HISS predicts that an O vacancy with added NH near the interface of amorphous Al2O3 on amorphous InGaZn4O7 (d_int = 0.1 Å (in a-Al2O3, from interface #1)) (remark: one site in one model; the passivant doesn't stay bonded at the defect; includes a wider rearrangement of the stack; the same calculation in HSE06 missed its lab check) has an Et − Ev (+2/0), a-InGaZn4O7 of 1.97 eV.